DFT results

Compound  Case  Method  Remark  Result
SiO2/4H-SiC(1-100) interface  interstitial H (charge +1; 1.3 Å into the amorphous SiO2 from the interface; nearest its centre are H at 0.0 Å, O at 1.0 Å and O at 1.5 Å) in a stack  PBEsol on HSE06 geometries  atoms' shifts narrowly missed their lab check; one small model of the interface  initial-state O 1s binding energy shift due to the defect, for a single atom 3.5 Å from the defect centre 0.69 eV; initial-state Si 2p binding energy shift due to the defect, for a single atom 3.6 Å from the defect centre 0.52 eV
gas-phase formation of W(CH3)2Cl3 and Al(CH3)2Cl from W(CH3)Cl4 and Al(CH3)3 via ligand exchange  -  ωB97X-D3(BJ)  -  r(W–C) for the bond formed in the first product 2.10 Å; BO_Mayer(W–C) of the new bond in product 1 1.09; W Hirshfeld charge (first product) 0.54 e; Al-Cl distance (new bond, second product) 2.11 Å; Mayer bond index for the Al-Cl bond formed in the second product 1.14; Hirshfeld charge of the aluminum atom in the second product 0.58 e